formula, theory, E_ads(O) at 1/4 ML [eV], differential Ead of O (θ from 1/4 to 1/2 ML) [eV], adsorption energy E_ads of the O added between 1/2 and 1 ML [eV], perpendicular O–substrate stretch at θ = 1/4 ML [1/cm]
oxygen adsorbed on W(110) strained by +0.8%, PET-MAD (a learned potential), -4.84, -5.00, -4.39, 495